Calculated properties

optB88-vdW//rev-vdW-DF2 predicts that an orthorhombic ScSi(1 1 0) slab (Cmcm, orthorhombic) (outer planes as cut: Sc/Sc/Si/Si at depths of 0.0/1.0/2.1/2.7 Å, axes: 4.0 × 9.9 × 3.7 Å) (remark: not checked against measurements) has a specific surface energy (at mid-range chemical potentials) of 2.38 J m⁻². r2SCAN+rVV10 gives a free-standing (001) film of 10 cation layers cut from rutile (P42/mnm) TiO2 (2×2 cell, with 4 × (O replaced by NH) on each face per 84 Å² cell) (remark: not checked against measurements) a specific surface energy (mean of both faces, relative to the crystal and free NH3 and H2O at 0 K) of 2.49 J m⁻² and a reaction energy ΔE per replacement of O with NH on the pristine film, consuming NH3 and releasing H2O (negative if favourable) of 1.072 eV. r2SCAN on r2SCAN+rVV10 geometries gives a free-standing (101) film of 12 cation layers cut from polar orthorhombic (Pca21) Hf0.5Zr0.5O2 (polar axis c, Hf and Zr in alternate planes, with 3 H2O taken up on each face and 1 × (H⁺ taken off on the positive face and H⁺ added on the negative face) per 37 Å² cell) (remark: not checked against measurements) a specific surface energy (mean of both faces, relative to the crystal and free H2O at 0 K) of -0.14 J m⁻², a formation energy relative to monoclinic P21/c bulk and gas-phase H2O at 0 K of 27.2 meV per cation, an energy of the parent bulk crystal relative to the bulk monoclinic (P21/c) phase of 54.6 meV per cation and a ΔE per cell for H2O uptake by the bare film (ΔE < 0 is favorable) of -10.117 eV. PBEsol gives the (523) surface of Mo (Im-3m) (unreconstructed, vicinal to (211)) (remark: not checked against measurements) a specific surface energy of 3.36 J m⁻². In experiments on Mo (bcc, Im-3m), the mean surface energy is 2.2 J/m². r2SCAN+rVV10 on rescaled PBEsol geometries predicts that the (7 7 -1) face of cubic Cu (Fm-3m, cubic) (unreconstructed, vicinal to (110)) (remark: not checked against measurements) has a specific surface energy of 2.09 J m⁻². LDA on rescaled PBEsol geometries gives a cubic RuAl(4 3 0) slab (Pm-3m, cubic) (unreconstructed, vicinal to (110), second lowest-energy edge termination in PBEsol at midway chemical potentials, whose least coordinated atom is Ru with 8 neighbours, with 0.5 fewer Al atoms per period than the crystal and its terraces would have) (remark: not checked against measurements) a specific surface energy (chemical potentials midway between the pure elements' limits) of 3.11 J m⁻². PBEsol on r2SCAN+rVV10 geometries gives a free-standing (101) slab of tetragonal (P42/nmc) ZrO2 with 5 cation layers (indexed on a 3.6 × 3.6 × 5.2 Å cell, with 4 H2O taken up on each face per 45 Å² cell) (remark: the same calculation in r2SCAN+rVV10 missed its lab check) a specific surface energy (mean of both faces, relative to the crystal and free H2O at 0 K) of -0.34 J m⁻² and a [E(slab + n H2O) − E(bare slab) − n E(H2O)]/n of -1.084 eV. LDA on r2SCAN+rVV10 geometries gives a free-standing (100) film of 8 cation layers cut from tetragonal (P42/nmc) HfO2 (indexed on a 3.6 × 3.6 × 5.2 Å cell, with 1 × (O replaced by 2 F) on each face per 37 Å² cell) (remark: not checked against measurements; it may have no barrier to the lower form; only metastable) a specific surface energy (mean of both faces, relative to the crystal and free HF and H2O at 0 K) of 0.54 J m⁻², a relative energy (references: monoclinic P21/c bulk, free HF and free H2O, 0 K) of 269.0 meV per cation and an absolute difference in E_vac between the top and bottom surfaces of 0.59 eV.